First-principles data

r2SCAN molecular dynamics gives the recoil ejection of Mo from the surface of (100)-oriented molybdenum with 1.3 × 10¹⁴ sulfur atoms/cm² added to its bare surface (surface-normal outward recoil, Mo with 9 Mo-Mo / 1 Mo-S bonds to the surface, 1.42 Å below the topmost atom, lateral cell 0.79 nm², 0 K) (remark: this method missed its lab check on differences between elements' cohesive energies; may be off, as the trajectory didn't conserve energy well; r2SCAN probably overstates the slab's magnetism; it probably has to squeeze past another atom; from the kinematics of one elastic head-on hit from behind, so not a sputtering threshold) a kinematic minimum of the He ion energy for producing the threshold recoil of 47.4 eV, a kinematic minimum of the Ne ion energy for producing the threshold recoil of 12.7 eV, a kinematic minimum of the Ar ion energy for producing the threshold recoil of 8.78 eV, a kinematic minimum of the Kr ion energy for producing the threshold recoil of 7.32 eV, a kinematic minimum of the Xe ion energy for producing the threshold recoil of 7.47 eV and a threshold electron energy for knock-on ejection of 255 keV. r2SCAN molecular dynamics predicts that the recoil ejection of O from the surface of (0001)-oriented ruthenium with 7.9 × 10¹⁴ oxygen atoms/cm² added to its bare surface (outermost O atom with 3 O-Ru bonds to the surface, recoil along the outward surface normal, 0.76 nm² cell, 0 K) (remark: this method missed its lab check on differences between elements' cohesive energies; from the kinematics of one elastic head-on hit from behind, so not a sputtering threshold) has a kinematic minimum of the He ion energy for producing the threshold recoil of 8.83 eV, a kinematic minimum of the Ne ion energy for producing the threshold recoil of 5.73 eV, a kinematic minimum of the Ar ion energy for producing the threshold recoil of 6.92 eV, a kinematic minimum of the Kr ion energy for producing the threshold recoil of 10.5 eV, a kinematic minimum of the Xe ion energy for producing the threshold recoil of 14.6 eV and a threshold electron energy for knock-on ejection of 39.7 keV. r2SCAN molecular dynamics gives the recoil ejection of O from the surface of bare α-Al₂O₃ (0001) slab (O atom held by 3 O-Al bonds to the surface, 0.14 Å below the outermost atom, recoil direction 50° from the outward normal with random open azimuth, 1.37 nm² cell, 0 K) (remark: not checked against measurements; from the kinematics of one elastic head-on hit from behind, so not a sputtering threshold) a kinematic minimum of the He ion energy for producing the threshold recoil of 22.5 eV, a kinematic minimum of the Ne ion energy for producing the threshold recoil of 14.6 eV, a kinematic minimum of the Ar ion energy for producing the threshold recoil of 17.7 eV, a kinematic minimum of the Kr ion energy for producing the threshold recoil of 26.8 eV, a kinematic minimum of the Xe ion energy for producing the threshold recoil of 37.3 eV and a threshold electron energy for knock-on ejection of 96.2 keV. r2SCAN molecular dynamics predicts that the recoil ejection of N from the surface of β-Si₃N₄(0001) with NH₂ and NH coverages of 6.0 and 6.0 nm⁻² (N sitting 2.10 Å below the top atom, 3-fold coordinated to substrate Si, kicked straight out along the normal, lateral cell area 1.50 nm², 0 K) (remark: not checked against measurements; from the kinematics of one elastic head-on hit from behind, so not a sputtering threshold) has a kinematic minimum of the He ion energy for producing the threshold recoil of 18.5 eV, a kinematic minimum of the Ne ion energy for producing the threshold recoil of 13.2 eV, a kinematic minimum of the Ar ion energy for producing the threshold recoil of 16.6 eV, a kinematic minimum of the Kr ion energy for producing the threshold recoil of 26.0 eV, a kinematic minimum of the Xe ion energy for producing the threshold recoil of 36.7 eV and a threshold electron energy for knock-on ejection of 75.9 keV. r2SCAN molecular dynamics gives the recoil ejection of H from the surface of pristine Si(100) in the p(2×2) buckled-dimer reconstruction after an uptake of 10.2 H atoms nm⁻² (T = 0 K, cell area A = 1.18 nm², outward recoil ⊥ surface, outermost H bound to 1 surface Si) (remark: this method missed its lab check on differences between elements' cohesive energies; from the kinematics of one elastic head-on hit from behind, so not a sputtering threshold) a kinematic minimum of the He ion energy for producing the threshold recoil of 5.60 eV, a kinematic minimum of the Ne ion energy for producing the threshold recoil of 19.8 eV, a kinematic minimum of the Ar ion energy for producing the threshold recoil of 37.5 eV, a kinematic minimum of the Kr ion energy for producing the threshold recoil of 76.6 eV, a kinematic minimum of the Xe ion energy for producing the threshold recoil of 119 eV and a threshold electron energy for knock-on ejection of 1.65 keV. r2SCAN molecular dynamics predicts that the recoil ejection of O from the surface of fluorinated Y₂O₃(111) (bixbyite) with 3.1 μ-F per nm² (O sitting 0.55 Å below the top atom, 3-fold coordinated to substrate Y, kicked straight out along the normal, lateral cell area 1.94 nm², 0 K) (remark: not checked against measurements; from the kinematics of one elastic head-on hit from behind, so not a sputtering threshold) has a kinematic minimum of the He ion energy for producing the threshold recoil of 16.3 eV, a kinematic minimum of the Ne ion energy for producing the threshold recoil of 10.6 eV, a kinematic minimum of the Ar ion energy for producing the threshold recoil of 12.8 eV, a kinematic minimum of the Kr ion energy for producing the threshold recoil of 19.4 eV, a kinematic minimum of the Xe ion energy for producing the threshold recoil of 26.9 eV and a threshold electron energy for knock-on ejection of 71.1 keV. r2SCAN molecular dynamics predicts that the recoil ejection of H from the surface of H-terminated Si₀.₅Ge₀.₅(100)-(2×1) (one H per dimer atom) (H atom 0.08 Å below the topmost atom, with 1 H-Si bond to the surface, recoil along the outward surface normal, 1.22 nm² cell, 0 K) (remark: not checked against measurements; from the kinematics of one elastic head-on hit from behind, so not a sputtering threshold) has a kinematic minimum of the He ion energy for producing the threshold recoil of 5.62 eV, a kinematic minimum of the Ne ion energy for producing the threshold recoil of 19.9 eV, a kinematic minimum of the Ar ion energy for producing the threshold recoil of 37.6 eV, a kinematic minimum of the Kr ion energy for producing the threshold recoil of 76.9 eV, a kinematic minimum of the Xe ion energy for producing the threshold recoil of 119 eV and a threshold electron energy for knock-on ejection of 1.66 keV.